Calculated properties

## fcc Cu(111) / Rh2Si-terminated MnP-type RhSi(101) junction, listed from the bottom up, matched at 20:4 surface cells, strained by up to 1.8%, each crystal's close-packed rows turned from the last one's by 10°
r2SCAN results
remark: this method missed its lab check; an idealized interface
adhesion work of RhSi atop Cu: 2.67 J m-2

## Ti-terminated rock-salt TiN(111) / Al-terminated θ-CuAl2(110) junction, listed from the bottom up, matched at 19:7 surface cells, strained by up to 1.4%, each crystal's close-packed rows turned from the last one's by 10°
r2SCAN results
remark: this method missed its lab check; an idealized interface
work of adhesion of CuAl2 on TiN: 3.11 J m-2

## bcc Mo(110) / Sc-terminated CrB-type ScSi(010) junction, listed from the bottom up, matched at 12:6 surface cells, strained by up to 1.7%, close-packed rows parallel
RPBE results
remark: the same calculation in r2SCAN missed its lab check; an idealized interface
adhesion work of ScSi atop Mo: 2.15 J m-2

## coincidence interface of Rh(111) with Al-terminated α-Al2O3(0001), matched at 3:1 surface cells, rotated by 30°, Al2O3 strained by -2.2% and -2.2%
PBEsol results
remark: the same calculation in r2SCAN missed its lab check; an idealized interface
work of adhesion per unit area: 1.45 J m-2

## the rock-salt TiN(001) / C11b MoSi2(110) junction, listed from the bottom up, matched at 12:6 surface cells, strained by up to 2%, each crystal's close-packed rows turned from the last one's by 3°
PBEsol results
remark: the same calculation in r2SCAN missed its lab check; an idealized interface
work of adhesion of MoSi2 on TiN: 1.39 J m-2

## bcc Mo(110) / fluorite AuAl2(110) junction, listed from the bottom up, matched at 4:1 surface cells, strained by up to 2.4%, close-packed rows parallel
PBEsol results
remark: the same calculation in r2SCAN missed its lab check; an idealized interface
adhesion work of AuAl2 atop Mo: 3.71 J m-2

## C11b MoSi2(110) / one sheet of graphene / C11b MoSi2(110) junction, listed from the bottom up, matched at 4:13:4 surface cells, strained by up to 1.1%, each crystal's close-packed rows turned from the last one's by 16° then 16°, taking the sheet's zigzag rows
vdW-DF-cx results
remark: the same calculation in r2SCAN missed its lab check; an idealized interface
work of adhesion (between the graphene and the upper MoSi2): 0.55 J/m²

## the fcc Ir(111) / 1 atomic plane of bcc Ta(110) / fcc Ir(111) junction, listed from the bottom up, matched at 6:5:6 surface cells, strained by up to 0.9%, each crystal's close-packed rows turned from the last one's by 19° then 19°, the two leads aligned
r2SCAN results
remark: this method missed its lab check; an idealized interface
work of adhesion between the Ta and the upper Ir: 5.97 J m-2

## bcc-Mo(110)/rs-TaN(111)/bcc-Mo(110) with an Ta-terminated, 3-atomic-layer TaN film, listed from the bottom up, matched at 6:5:6 surface cells, strained by up to 0.9%, each crystal's close-packed rows turned from the last one's by 19° then 19°
r2SCAN results
remark: this method missed its lab check; an idealized interface
work of adhesion between the TaN and the upper Mo: 5.18 J m-2

## FCC Cu (111) / P-3m1 Pt2Al3 (11-20) heterostructure, listed from the bottom up, matched at 20:3 surface cells, strained by up to 1.1%, each crystal's close-packed rows turned from the last one's by 14°
r2SCAN results
remark: this method missed its lab check; an idealized interface
adhesion work of Pt2Al3 atop Cu: 2.40 J m-2

## the bcc Mo(110) / 1 atomic plane of hcp Ru(0001) / bcc Mo(110) junction, listed from the bottom up, matched at 14:15:14 surface cells, strained by up to 1.8%, each crystal's close-packed rows turned from the last one's by 11° then 11°
PBEsol results
remark: the same calculation in r2SCAN missed its lab check; an idealized interface; a layer is distorted or partly rebuilt
work of adhesion between the Ru and the upper Mo: 5.22 J m-2

## CsCl-type RuAl(110) / C11b WSi2(110) junction, listed from the bottom up, matched at 11:8 surface cells, strained by up to 2.1%, each crystal's close-packed rows turned from the last one's by 13°
RPBE results
remark: the same calculation in r2SCAN missed its lab check; an idealized interface
work of adhesion of WSi2 on RuAl: 3.27 J m-2